DFT results

Q: What does r²SCAN+SOC give for AuBaKS2 (P2/c, No. 13)?
A: The SOC-induced valence-band spin splitting is 0.00 meV, the linear-in-k valence-band spin-splitting parameter is 0.00 eV Å, the conduction-electron spin splitting is 0.00 meV and the conduction-band spin-splitting coefficient α is 0.00 eV Å.

Q: What does r²SCAN+SOC give for Cs2SnN6H12 (P-3, No. 147)?
A: The SOC-induced valence-band spin splitting is 0.00 meV, the linear-in-k valence-band spin-splitting parameter is 0.00 eV Å, the conduction-electron spin splitting is 0.00 meV and the conduction-band spin-splitting coefficient α is 0.00 eV Å.

Task: estimate the r²SCAN+SOC result for Sn2CdBeP4 (I-4, No. 82).
Answer: SOC-induced valence-band spin splitting 0.00 meV, conduction-electron spin splitting 0.00 meV and conduction-band spin-splitting coefficient α 0.06 eV Å

Q: What does r²SCAN+SOC give for HgRb2F4 (I4/mmm, No. 139)?
A: The SOC-induced valence-band spin splitting is 0.00 meV, the linear-in-k valence-band spin-splitting parameter is 0.00 eV Å, the conduction-electron spin splitting is 0.00 meV and the conduction-band spin-splitting coefficient α is 0.00 eV Å.